First-principles data

compound	space group	system	functional	remark	result
Sc3InSe6	#33	-	r²SCAN+rVV10	-	formation energy from the elements -1.57 eV per atom
CsEu2F7	#65	U: 5, valence: 3	r²SCAN+U, with Eu³⁺ and U = 5 eV	-	r2SCAN+U energy of the highest occupied 4f state -1.4 eV; energy position of the first unoccupied 4f state from r²SCAN+U 3.9 eV
MoMn3AlAs4	#11	-	r²SCAN+rVV10	the magnetic order is undecided	net magnetic moment μ 0.42 Bohr magnetons per atom
ZrTiVMn3	#186	(21-30) face, without spin polarization	GGA-PBEsol	-	WF 4.06 eV
L12 TaCo3	#221	-	r2SCAN meta-GGA	-	rigidity modulus 91 GPa; elastic modulus (E) 243 GPa
SrCdSb2O7	Imma	-	G0W0@r²SCAN, before the exciton	-	theoretical G0W0 band gap without excitonic effects 3.93 eV
antifluorite diiridium phosphide	-	-	r2SCAN meta-GGA	-	room-temperature resistivity 3.9 μΩ cm
Ba2SrAl2N4	#52	-	r2SCAN meta-GGA	-	volume 17.0 A^3/atom
CoZn	#123	-	r2SCAN meta-GGA	-	maximum on-site magnetic moment 1.82 Bohr magnetons; μ_0M 0.00 T; spin polarization ratio at the Fermi energy (absolute value) 0.00 %; energy change from FM to the most stable non-FM ordering -33 meV per magnetic atom
Gd2SnO5	#62	-	r²SCAN+rVV10	-	volume 14.5 A^3/atom
Ca3Sc	#147	-	r2SCAN meta-GGA	-	net magnetic moment μ 0.00 Bohr magnetons per atom
Co2FeNb3Te6	#157	(10-12) face	r²SCAN+rVV10	-	surface formation energy 0.74 J m-2
MnTeCl6	#34	-	r²SCAN+rVV10	-	D_calc 3.29 g/cm³; decomposition energy (negative if stable) 43 meV atom⁻¹; atomization energy per atom 2.81 eV per atom
GdNi3O6	#14	-	r²SCAN+U	-	decomposition energy (negative if stable) 92 meV atom⁻¹
Ti3AlP4	#156	-	r²SCAN+rVV10	-	formation energy from the elements -1.10 eV per atom
TaRe2C	#139	(001) face	r2SCAN meta-GGA	-	surface formation energy 2.42 J m-2